Crystal	Symmetry	Case	Method	Formation energy [eV]
Mg<sub>3</sub>Cu<sub>8</sub>Zn	Cm, #8	neutral Zn-on-Cu antisite (site 2 of 6), 36-atom cell, from the pure elements	PBEsol	-0.19